Computed values

GGA-PBEsol run on NaCl-type AgCl, biaxially strained by -0.5% in the (001) plane finished: harmonic mean of the directional hole effective masses = 0.597 m_e
GGA-PBEsol run on Ga4AsN3 in P-43m finished: atomic volume = 13.8 Å³ per atom
r²SCAN run on MnFe2PtNi8 in P4mm (remark: doubtful: it includes the strain energy of another functional's geometry) finished: formation energy per atom = -0.19 eV atom⁻¹
GGA-PBE run on WMoS4, sheet finished: valence band maximum below the vacuum level = 5.80 eV
r²SCAN run on ordered BeTe0.25Se0.75 in P-43m finished: atomic volume = 18.6 Å³ per atom
GGA-PBEsol run on FeNiB2 in Amm2, -1% biaxial strain in the (001) plane finished: longest Fe–neighbour distance in the first coordination sphere = 2.108 Å, out-of-plane strain normal to (001) = 0.793 %
MACE-MPA-0 (machine-learned potential) run on AgBP2S6, 2D slab, isotropic in-plane strain of +0.75% (remark: without LO-TO splitting) finished: highest-frequency Γ mode without LO–TO splitting = 633 cm^-1
GGA-PBE run on wurtzite AlN in P63mc finished: lattice parameter along the a axis = 3.130 Å, lattice parameter c = 5.018 Å, crystal density = 3.197 g/cm3, average nearest-neighbor distance = 1.903 Å [expt.: a = 3.11, c = 4.98 Å (wurtzite, 298 K, ultrafine powder, X-ray diffraction), density = 3.255 g/cm³ (ceramic, 98-99.8% purity)]